First-principles data

MgO (Fm-3m, No. 225), osmium dopant on a magnesium site (Os_{Mg}), charge +2, spin 1, about D4h symmetry, nucleus: O with 1 Os at 1.98 Å and 5 Mg at 2.17 to 2.30 Å, 1.98 Å from the atom with the most spin, mean of 2 alike
functional: r²SCAN on HSE06 geometries
remark: in a test radical the isotropic part was over 25% off the all-electron value
isotropic hyperfine parameter a for ¹⁷O: -10.4 MHz
¹⁷O dipolar hyperfine coupling T (A∥ = a_iso + 2T): 5.87 MHz

BN (F-43m, No. 216), missing nitrogen atom (V_{N}), total spin moment of 1 μB in the +2 charge state and 0 μB in the +1 charge state
functional: r2SCAN
mass-weighted displacement ΔQ between charge states +2 and +1: 0.98 amu^½ Å
maximum atomic displacement between charge states +2 and +1: 0.14 Å

scission of surface-bound WO(C2H4)Cl3 into surface-bound WOCl3 and C2H4 on W(110)
functional: rev-vdW-DF2
remark: this method missed its lab check; only an estimate, as no saddle converged
forward activation barrier from the adsorbed reactant: 0.89 eV

pristine monoclinic HfO2(001), C atom (bonded to 3 F and C; C-F 1.31 to 1.43 Å, C-C 1.54 Å) of intact adsorbed hexafluoroacetylacetone (enol), 0.95 nm⁻² coverage
functional: PBEsol ΔSCF on r²SCAN+rVV10 geometries
remark: not checked against measurements; the surface is metastable, as it has a lower form; at best metastable, as a reacted form is lower; a bond of the surface opens; less sure, as electrons probably drifted into a level that the hole pulls down
shift in C 1s binding energy from that of C bonded to 3 F and C in hexafluoroacetylacetone vapor (1.34, 1.34, 1.34 and 1.52 Å from its non-hydrogen neighbors): -0.96 eV

SiO2(101) (α-cristobalite, 4.9 single silanols/nm²), band of the rock of NH2 bonded to Hf (one mode per cell) at the reacting site after the step O-HfCl3* + NH3 → O-HfCl2(NH2)* + HCl (earlier: HfCl4 binds at O-H and loses Cl as HCl), cell covering 1.6 square nanometres
functional: PBEsol
remark: not checked against measurements; another conformer than in r2SCAN+rVV10; the product may have lower forms; rough, from few k-points
IR band intensity per simulation cell (sum over both field directions parallel to the surface): 68 km/mol

β-Ga2O3 (C2/m), Hf on Ga's site next to a vacancy of Ga, on the Ga site with 4 O neighbours at a mean 1.84 Å and the Ga site with 4 O neighbours at a mean 1.84 Å, net spin 2 μB at charge 0 and 1 μB at charge -1
functional: HISS
remark: it has rearranged away from the named sites; one charge is never the lowest (negative U); this method missed its lab check
trap level Et − Ev (1-/0): 2.58 eV
trap depth Ec − Et (1-/0): 2.81 eV

InGaZnO4 (P2/m), Al on Zn's site next to a vacancy of Zn, with its cations ordered, net spin 1 μB at charge 0 and 0 μB at charge -1
functional: HSE06 + one-dimensional multiphonon theory
remark: one charge is never the lowest (negative U); the carrier changes its orbital on the way; from an extrapolated curve; near or past the s-wave limit, so it only shows fast capture; such values missed their lab check badly, and real capture can be far faster
direct non-radiative multiphonon capture cross-section for holes at room temperature, defect initially in charge state -1: 1.1e-13 cm²
direct non-radiative multiphonon capture cross-section for holes at 150 K, defect initially in charge state -1: 2.5e-13 cm²
direct non-radiative multiphonon capture cross-section for holes at 450 K, defect initially in charge state -1: 6.4e-14 cm²
nonradiative hole capture coefficient at room temperature, direct multiphonon emission, for a centre initially in charge state -1: 8.8e-07 cm³/s
Ea of the hole-capture cross-section σp(T) around 300 K (initial charge state q = -1): -0.03 eV

wurtzite GaN (P63mc, No. 186), vacancy-germanium pair (V_{N}–Ge_{Ga}), charge +1, spin 1/2, about C3v symmetry, nucleus: N with 1 Ge at 1.92 Å and 3 Ga at 1.97 Å, 1.92 Å from the atom with the most spin, mean of 3 alike
functional: r²SCAN on HSE06 geometries
¹⁴N nuclear quadrupole coupling constant: 0.93 MHz
atomic spin population (Voronoi partitioning): 0.069 electrons

aqueous conversion of [WO2(H3SiO4)2(OH)]⁻ (distorted trigonal bipyramidal, singlet, ligand bound by 2 O, protonated at O ×6) to [WO2(H2SiO4)(H3SiO4)(H2O)]⁻ (octahedral, singlet, ligand bound by 3 O, protonated at O ×5), balanced by liquid water; ligand, in any protonation state: silicate
functional: PBE0-D3(BJ)/SMD//B3LYP-D4 with no outer waters
remark: not checked against measurements
standard Gibbs energy change at 25 °C: 15.5 kJ mol⁻¹

Rh(CH2CHCH2)3 adsorbed on Rh(111) precovered with 3.8 NH per nm², 1.57 nm² cell
functional: RPBE//rev-vdW-DF2
remark: the same calculation in rev-vdW-DF2 missed its lab check on clean surfaces; it may split as it lands
adsorption energy relative to that on the clean surface (positive = destabilized): 0.79 eV

bromine-terminated silicon (111) with one Si-Br bond per top-layer atom, etch step (*Si)3SiBr + H2O(g) → (*Si)2SiBr(OH) + *SiH (H2O breaking the Si-Si back bond), computational cell spanning 1.15 nm² in the surface plane
functional: rev-vdW-DF2//r²SCAN+rVV10
remark: r2SCAN+rVV10 missed its lab check on barriers; a higher saddle may lie on the way
forward barrier from the adsorbed state: 2.67 eV
overall reaction barrier, taken as the greatest climb from any state to one after it: 2.67 eV

CH2CHCH2-precovered Mo(321) (2.7 CH2CHCH2 per nm²) with adsorbed COOH, 1.11 nm² of surface per periodic cell
functional: RPBE//rev-vdW-DF2
remark: the same calculation in rev-vdW-DF2 missed its lab check on clean surfaces
ΔE_form with H2O, CH4 and H2 gases as the energy reference: 1.66 eV
adsorption energy relative to that on the clean surface (positive = destabilized): 0.44 eV

(110) face of bare copper, ordered monolayer of the thiol C12H26S (R-SH → RS* + ½ H2, R = dodecyl), molecules packed at 4.46 per nm², 2 to a cell
functional: BEEF-vdW on rev-vdW-DF2 geometries
remark: this kind of calculation missed its lab check; without the metal adatoms that real thiolates bind; such changes were mostly too negative; a thicker slab binds a little more weakly
work function shift ΔΦ on coating: -0.57 eV

In-Zn-O in the amorphous phase (In:Zn at. ratio 1:5), O atom (bonded to 1 In and 3 Zn; 3.61 Å from the defect) at interstitial H (charge -1; as a hydroxyl; nearest metals Zn at 2.4 Å, Zn at 2.4 Å, Zn at 2.7 Å, Zn at 2.7 Å and Zn at 3.0 Å)
functional: LAK on r²SCAN geometries
remark: such values missed their lab check; a learned potential made the glass; it may ionize in a larger cell; metals trap two of the electrons, and in HSE06 such forms are almost never as stable as charge +1; includes a lasting rearrangement of the glass
oxygen-17 quadrupolar coupling C_Q: 2.52 MHz

reaction cyclo[CH(SiI2)CHCHCHCH]* → cyclo[CH(SiI)CHCHCHCH]* + I* on Si-terminated C49-TiSi2(021) (axes a < c < b)
functional: optB88-vdW//rev-vdW-DF2
remark: the same calculation in rev-vdW-DF2 missed its lab check
forward activation barrier from the adsorbed reactant: 0.01 eV

ZrN (Fm-3m, No. 225), vacancy-mediated migration of hafnium, replacing zirconium, with a zirconium-site vacancy as its partner
functional: r2SCAN
remark: not checked against measurements; activation energies built on it missed their lab check
3D migration barrier: 4.53 eV
maximum saddle-point energy of the dopant-moving jumps, with the lowest dopant–vacancy pair as zero: 4.53 eV

layered hexagonal (held flat) AlN with Zn on 8.33% of the cation sites and Hf on 8.33% of the cation sites, clamped to the wurtzite phase's (0001) plane at 0% biaxial strain, one quasi-random Al40Zn4Hf4N48 cell
functional: LDA
remark: not checked against measurements
unit-cell parameter a: 3.143 Å
c lattice parameter: 4.471 Å

coherent Si0.5Ge0.5/Si(001) heterostructure with Si0.5Ge0.5 strained to the substrate, Ge atom (bonded to 3 Si at 2.40 to 2.67 Å and 1 Ge at 2.52 Å; 2.1 Å from the defect's centre; 6.0 Å into the Si0.5Ge0.5 from the interface) at a Ge vacancy (charge -2; 4.9 Å into the Si0.5Ge0.5 from the interface) in a stack
functional: HSE06
remark: one small model of the interface
ground-state Ge partial charge from intrinsic atomic orbitals: -0.16 e

Si dangling bond (backed by three C) with B in place of the Si near the interface of SiO2 on the polar faces of 4H-SiC (model 3), depth 0.7 Å in the 4H-SiC, SiO2 on Si-face (0001), interface 1
functional: HISS
remark: one site in one model; the same calculation in HSE06 missed its lab check
E(0/-1) − EV in terms of the 4H-SiC valence band edge: 3.60 eV

In-Ga-O in the amorphous phase (In:Ga at. ratio 1:5), In atom (neighbours O at 2.08, 2.12, 2.13, 2.17, 2.23 and 2.35 Å; nearest metal Ga at 2.90 Å; 2.51 Å from the defect) at interstitial H (charge +1; as a hydroxyl; nearest metals Ga at 2.4 Å, Ga at 2.5 Å, In at 2.5 Å, Ga at 2.7 Å and Ga at 3.3 Å)
functional: LAK on r²SCAN geometries
remark: such values missed their lab check, which had only other elements; a learned potential made the glass
¹¹⁵In NMR quadrupolar coupling parameter C_Q: 195 MHz
quadrupolar asymmetry parameter ηQ: 0.31

H-terminated 4H-SiC(000-1) (one H per top C atom) after adsorption of 6.1 HCl per nm², simulation cell with a 0.98 nm² cross-section parallel to the surface
functional: r²SCAN+rVV10
remark: a rebuilt layer, which a real surface needn't reach; on the hexagonally stacked one of this polytype's two terraces
mean net Bader charge before modification, lifted surface Si atoms bonded to 3 added Cl atoms: 2.91 e
average Bader charge after modification on lifted surface Si bonded to 3 added Cl: 2.95 e
mean bond length before surface treatment for the retained back bonds to carbon of a lifted surface silicon atom binding 3 added Cl: 1.873 Å
⟨d(Si–C)⟩ after modification (unbroken back bonds, lifted surface Si bound to 3 added Cl): 1.855 Å

cleavage of the Ge–Si bond by aqueous HF2⁻ in the Ge(SiH3)(OH)2-SiH3 cluster model of SiGe, 6 additional explicit H₂O, etchant at 1 mol L⁻¹, associative reaction path
functional: LC-ωPBE-D3(BJ)/SMD//B3LYP-D4
remark: this method missed its lab check; no saddle was found, so a constrained structure stands in for it
ΔG_TS1 relative to the sum of the isolated reactants (Ge–F bond making, T = 25 °C): 61.5 kJ mol⁻¹

amorphous multicomponent oxide with In, Ga and Zn cations in a mole ratio of 4:1:1, In atom (bonded to 6 O at 2.11 to 2.54 Å), undefected host, quenched structure no. 7
functional: HSE06 on r²SCAN geometries
remark: such values missed their lab check, which had only other elements; a learned potential made the glass
¹¹⁵In NMR quadrupolar coupling parameter C_Q: 185 MHz

N2H4* dissociation to NH2NH* + H* on F/Ru(0001) with 11.8 F atoms/nm², 1.02 nm² of surface per periodic cell
functional: harmonic transition-state theory on RPBE//rev-vdW-DF2
remark: the barrier may be too high, as the path starts above the reactants' lowest state
decadic logarithm of the forward rate coefficient in s⁻¹ at 200 °C: -9.9
decadic logarithm of the forward rate coefficient in s⁻¹ at 300 °C: -5.9
decadic logarithm of the forward rate coefficient in s⁻¹ at 400 °C: -3.0
common logarithm of the rate constant of the back reaction in s⁻¹ per site, at 300 °C and unit coverages: 3.0

C diffusion along the coincident-site Rh(111)/TaN(0001) heterointerface (Ta-terminated, WC-type TaN), domain-matched at 16:13 surface unit cells, 13.9° twist, TaN carrying strains of 1.5% and 1.5%
functional: r2SCAN
remark: this method missed its lab check; an idealized interface
excess energy of C on an interstitial site over the most favorable C configuration there: 0.00 eV

bare CoSi2(111) slab whose topmost trilayer is Si–Co–Si, surface Si atom (bonded to 3 Co and 2 Si, and to I and Hf of the adsorbate; level with the adsorbate-free surface's top heavy atom; one of 2 alike) beside intact adsorbed HfI4, 0.91 nm⁻² coverage
functional: r²SCAN on r²SCAN+rVV10 geometries
remark: at best metastable, as a reacted form is lower
Bader charge on Si in the ground state: 0.51 e
q_Bader(Si) with the core hole (hole charge included): -0.44 e

bilayer of SnSSe (S-Sn-Se from the bottom) on GaSe with its upper layer shifted 5/6 of the cell's long diagonal from AbbA AcB stacking, stacking written bottom first, anion sites capitalized, strained to a common cell, AbbA BaC stacking sits at 1/3
functional: r²SCAN+rVV10
remark: not checked against measurements
relative energy ΔE referenced to AbbA BaC stacking: 47.25 meV per unit cell
distance from the top atomic plane of the lower layer to the bottom atomic plane of the upper layer: 3.566 Å
potential step ΔV (upper minus lower vacuum): 264.5 mV

Se-doped Ge (Fd-3m, 3.4×10²⁰ cm⁻³, 0.781 at.% substitutional Se), periodically repeated neutral dopants, lattice constants fixed at the undoped r2SCAN values, no SOC, L-point conduction band edge
functional: TASK on r²SCAN geometries
remark: not checked against measurements; its carriers are neither clearly free nor bound
energy shift of the top of the valence band on doping, with the cores of the host atoms lined up: -0.055 eV
Bloch spectral weight of the VB edge: 98 %
Se contribution to the valence band maximum: 0.9 %
ΔE_CBM (doped minus undoped, host cores aligned): -0.086 eV
spectral weight PKm(k) of the conduction band edge state: 89 %
atom-projected weight of Se at the conduction band edge EC: 1.3 %

(Sc, P)-codoped t-Hf0.5Zr0.5O2 (P42/nmc) with dopants on 9.38% and 9.38% of cation sites, respectively, zero stress, one Hf13Zr13Sc3P3O64 special quasirandom structure (SQS)
functional: HSE06
remark: not checked against measurements; the tetragonal cell is distorted, and is tetragonal only on average
shortest pseudocubic lattice parameter: 5.029 Å
intermediate pseudo-cubic cell parameter: 5.121 Å
max(apc, bpc, cpc): 5.179 Å

wet-etch cleavage of the Si-C bond of Si(OH)3-C6H5 by OH⁻ in water (cluster stand-in for an as-deposited or plasma-exposed low-k film), 3 additional explicit H₂O, etchant at 1 mol L⁻¹, associative reaction path
functional: LC-ωPBE-D3(BJ)/SMD//B3LYP-D4
remark: this method missed its lab check; B3LYP-D4 and ωB97M-V disagree, so the saddle may be misplaced
largest free energy barrier at 25 °C measured from the reactants or any preceding minimum: 129.6 kJ mol⁻¹
log10 of the pseudo-first-order Eyring rate constant per bond in s⁻¹ at 25 °C and 1 mol/L etchant: -9.9

Co substituting for Sc at the Σ5 (310)[001] symmetric tilt grain boundary in L12 Al3Sc, most stable site, one solute atom per 1.06 nm²
functional: r2SCAN
shortest Co-Al distance from the solute: 2.30 Å
shortest Co-Sc distance from the solute: 2.59 Å
QTAIM charge of the Co solute: -4.58 e
Hirshfeld-partitioned magnetic moment of solute Co: 0.00 μB
V_Vor(Co solute): 12.0 Å³

ZrO2 (polar orthorhombic Pca2₁) doped with Y on 12.5% of the cation sublattice and charge-balanced by vacancies on 3.12% of O sites, epitaxial constraint: polar phase (111), biaxial strain +2%, orientation of lowest energy for this phase, 1 SQS, Zr28Y4O62
functional: HSE06 on r²SCAN+rVV10 geometries
remark: not checked against measurements; the polar phase is strongly distorted; a more distorted form of the stress-free polar phase is lower; the best-oriented polar phase is strongly distorted
relative energy with respect to the ferroelectric Pca2_1 film: 0.0 meV per formula unit